DFT results

Task: estimate the r2SCAN+rVV10 result for tetragonal-phase HfO₂ with space group P42/nmc (-2% biaxial strain relative to the polar phase's (001) plane, lowest-energy orientation for this phase) (remark: this method missed its lab check; functionals disagree widely).
Answer: mean static permittivity (at fixed strain) 74.1, static permittivity normal to the film (at fixed strain, with its fourfold axis along the film's normal) 16.5, lowest principal static permittivity (at fixed strain) 16.5, middle principal static permittivity (at fixed strain) 82.2 and highest principal static permittivity (at fixed strain) 123.6